Simulation summary

[RPBE ΔSCF on r²SCAN+rVV10 geometries] clean (0001) surface of cobalt, surface Co atom (bonded to 9 Co, and to C and O of the adsorbate; level with the adsorbate-free surface's top heavy atom; one of 2 alike) beside intact adsorbed CoCp(CO)2, adsorbed at a surface density of 1.19 × 10¹⁴ per cm² (remark: its lab check passed, but had no case like this; about the mean of a spin-split line): XPS chemical shift of Co 2p3/2 from the substrate component = -0.08 eV